{"formula": "Zr5PS4", "sg": "Immm, No. 71", "xc": "r2SCAN", "net magnetization [μB/atom]": 0.00}